{"formula": "gaseous Mo(CO)3(PH3)", "case": "name: tricarbonyl(phosphine)molybdenum", "xc": "ωB97M-V//ωB97X-D3(BJ)", "weight of Mo-centered 5s orbitals in the relaxed anion's excess-electron orbital [%]": 21, "weight of Mo-centered 4d orbitals in the relaxed anion's excess-electron orbital [%]": 20, "weight of C-centered 2p orbitals in the relaxed anion's excess-electron orbital [%]": 19, "weight of P-centered 3p orbitals in the relaxed anion's excess-electron orbital [%]": 7, "weight of O-centered 2p orbitals in the relaxed anion's excess-electron orbital [%]": 6, "weight of C-centered 2s orbitals in the relaxed anion's excess-electron orbital [%]": 6}
{"formula": "gaseous Mo(MeCp)(NO)", "case": "name: (methylcyclopentadienyl)(nitrosyl)molybdenum", "xc": "ωB97M-V//ωB97X-D3(BJ)", "weight of Mo-centered 5s orbitals in the relaxed anion's excess-electron orbital [%]": 34, "weight of Mo-centered 4d orbitals in the relaxed anion's excess-electron orbital [%]": 29, "weight of O-centered 2p orbitals in the relaxed anion's excess-electron orbital [%]": 11, "weight of C-centered 2p orbitals in the relaxed anion's excess-electron orbital [%]": 10, "weight of N-centered 2p orbitals in the relaxed anion's excess-electron orbital [%]": 8, "residual weight of the relaxed anion's extra-electron orbital after projecting out the occupied free-atom shells [%]": 6}
{"formula": "gaseous Mo(NtBu)Cl", "case": "name: (tert-butylimido)chloromolybdenum", "xc": "ωB97M-V//ωB97X-D3(BJ)", "weight of Mo-centered 5s orbitals in the relaxed anion's excess-electron orbital [%]": 60, "weight of Mo-centered 4d orbitals in the relaxed anion's excess-electron orbital [%]": 36, "RMS radius of the excess-electron orbital in the relaxed anion [angstrom]": 2.1}
{"formula": "gaseous Mo(NH2)3", "case": "name: triamidomolybdenum", "xc": "ωB97M-V//ωB97X-D3(BJ)", "weight of Mo-centered 5s orbitals in the relaxed anion's excess-electron orbital [%]": 45, "weight of Mo-centered 4d orbitals in the relaxed anion's excess-electron orbital [%]": 45, "residual weight of the relaxed anion's extra-electron orbital after projecting out the occupied free-atom shells [%]": 7, "RMS radius of the excess-electron orbital in the relaxed anion [angstrom]": 2.7}
{"formula": "gaseous Mo(O2CH)", "case": "name: (formato)molybdenum", "xc": "ωB97M-V//ωB97X-D3(BJ)", "remark": "a ground state's spin is unsure", "weight of Mo-centered 5s orbitals in the relaxed anion's excess-electron orbital [%]": 66, "weight of Mo-centered 4d orbitals in the relaxed anion's excess-electron orbital [%]": 10, "weight of O-centered 2p orbitals in the relaxed anion's excess-electron orbital [%]": 6, "residual weight of the relaxed anion's extra-electron orbital after projecting out the occupied free-atom shells [%]": 15, "RMS radius of the excess-electron orbital in the relaxed anion [angstrom]": 2.3}